DFT results

compound & space group & case & functional & remark & result \\
\hline
TiVMo2N4 & P-6m2 & (11-20) surface, 5.6 Å film & HSE12 & doubtful & calculated band gap 0.27 eV \\
IrRb$_{4}$O$_{4}$ & I4/m & - & r2SCAN & not the ground state & net moment 0.33 μB/atom \\
Zn$_{2}$MgS$_{3}$ (010) & Imm2 & film 5.8 angstroms in thickness & HSE06 & - & ionization energy 7.06 eV \\
SnCdCu$_{2}$Se$_{3}$Te & Cm & Ni$_{Cu}$, x_Ni = 12.5% & r2SCAN+rVV10 & doubtful: the moment doesn't fit the electron count, so bands are partly filled on this k-mesh & calculated gap between filled and empty levels 0.000 eV \\
SrPtIn4 & Cmcm & - & BEEF-vdW & - & density of states within about 0.4 eV of the Fermi level 0.388 states/eV per atom \\
Ba2WO5 & Pnma & Mg substituting for W, 1 in 4 & LDA & - & net spin moment of the cell 3.999 μB; largest spin moment on one atom 0.762 μB \\
SnAg$_{2}$BeSe$_{4}$ & I$\bar{4}$2m & - & PET-OMAD-S (machine-learned potential) & - & bulk modulus 57 GPa \\
GaFeMn$_{2}$N & P4/mmm & - & PBEsol & - & density of states within about 0.4 eV of the Fermi level 0.865 states/eV per atom; spin polarisation near the Fermi level -18.66 %; largest spin moment on one atom 1.033 μB \\
TiInTl$_{2}$Cl$_{6}$ & R$\bar{3}$ & - & HSE06 & doubtful: the cell's symmetry or starting geometry may have kept it from a lower structure & calculated widest gap near the Fermi level 2.483 eV; calculated gap between filled and empty levels 2.483 eV \\
GaIn$_{4}$As$_{3}$Sb$_{2}$ (010) & Cm & film 6.6 angstroms in thickness & PET-OMAD-S+D3(BJ) (machine-learned potential) & - & surface energy 0.73 J/m2 \\
Rb3KAu2Sb2 & Pm & - & r2SCAN & - & lattice constant a 6.534 Å; lattice constant b 6.857 Å; lattice constant c 6.951 Å \\
Ir$_{5}$Cr (110) & Amm2 & film 6.9 angstroms in thickness & PBEsol & - & net moment 0.08 μB/atom \\